DFT results

Calculations on SrRhF6 [R-3] with r2SCAN yield a me* (DOS) of 4.1 m₀, a conduction band effective density of states Nc at 300 K of 2.1e+20 cm⁻³, a splitting between the lowest CB and the next like-spin CB of 2.56 eV, a spin splitting between the conduction band edges of 2.35 eV, an effective mass (holes) of 11 m₀ and a mdh* of 13 m₀.
With r2SCAN+rVV10, we obtain for CdSbO2F [P2_1/m, no. 11] a me* (DOS) of 2.2 m₀, a conduction band effective density of states Nc at 300 K of 8.3e+19 cm⁻³, a CB1–CB2 separation of 1.11 eV, an effective mass (holes) of 0.97 m₀, a mdh* of 0.96 m₀ and an effective valence band density of states (300 K) of 2.3e+19 cm⁻³.
With r2SCAN, we obtain for RbAsF6 [R-3, no. 148] a me* (DOS) of 0.89 m₀, a conduction band effective density of states Nc at 300 K of 2.1e+19 cm⁻³, a CB1–CB2 separation of 4.38 eV, an effective mass (holes) of 25 m₀, a mdh* of 22 m₀ and an effective valence band density of states (300 K) of 2.6e+21 cm⁻³.
With r2SCAN, we obtain for KNiNpS3 [Cmcm] a me* (DOS) of 9.5 m₀, a conduction band effective density of states Nc at 300 K of 7.4e+20 cm⁻³, a splitting between the lowest CB and the next like-spin CB of 0.34 eV, an effective mass (holes) of 2.3 m₀, a mdh* of 5.7 m₀ and an effective valence band density of states (300 K) of 3.4e+20 cm⁻³.